Crystal	Space group	System	Theory	Remark	Result
Ge2SnSSe2	C2	-	PBEsol	doubtful: it relaxed to a cell whose proportions differ from the given one's by over 8%	average volume per atom 22.6 A^3/atom
Co₃Pd₂Mn	C2/m	-	PBEsol	doubtful: two programs disagree under PBEsol	net magnetization 1.48 Bohr magnetons per atom
Ti₂CuSb₃	P4̄m2	sheared by +5.4% between the [100] and [001] axes	LDA	-	average DOS within approximately ±0.2 eV of the Fermi level 0.771 states/eV per atom; energy relative to the unstrained structure 8.955 meV per atom; σ_shear 2.804 GPa
Ga₅In₂PSb₆	R3m	+3.6% [0001] uniaxial strain	N12	-	average volume per atom 29.6 A^3/atom